Q: What does r²SCAN give for Zr2Os2Rh3B4 (Fmmm, no. 69)?
A: The energy of formation is -0.56 eV/atom.

Task: estimate the r2SCAN+U+rVV10 result for MnMoO4·H2O (C2/c, no. 15).
Answer: energy of formation -1.70 eV/atom

Task: estimate the r2SCAN+U+rVV10 result for CoMn2O4 (Cm, no. 8).
Answer: energy of formation -1.80 eV/atom

Q: What does r²SCAN give for KPN2 (I-42d, no. 122)?
A: The energy of formation is -0.71 eV/atom.

Q: What does r²SCAN give for OsB2 (R-3m)?
A: The energy of formation is -0.14 eV/atom.

Task: estimate the optB86b-vdW result for BPN2F2 (P21).
Answer: energy of formation -1.62 eV/atom

Q: What does r²SCAN give for ScMgAu4 (P4/mmm, no. 123)?
A: The energy of formation is -0.65 eV/atom.

Task: estimate the r²SCAN result for SrZrF6 (P21/m).
Answer: energy of formation -4.15 eV/atom